Calculated properties

amorphous Ga-Zn oxide (Ga:Zn = 5:1), Ga atom (bonded to 6 O at 1.89 to 2.12 Å), defect-free, quenched sample 8 by r2SCAN meta-GGA (remark: such values missed their lab check; a learned potential made the glass; the sign means little, as η is near 1) → quadrupole coupling C_Q of ⁷¹Ga -16.5 MHz, field-gradient asymmetry η 0.97
β-Ga2O3 (space group C2/m), Zn on Ga's site next to interstitial H, on the Ga site with 4 O neighbours at a mean 1.84 Å, net spin 1 μB at charge +1 and 0 μB at charge 0 by HSE06 hybrid DFT (remark: the host also self-traps holes; from an extrapolated curve; such barriers missed their lab check, and real ones can be far lower) → classical capture barrier from the configuration-coordinate curves (hole capture at charge 0) 0.03 eV, Marcus capture barrier (hole capture at charge 0) 0.05 eV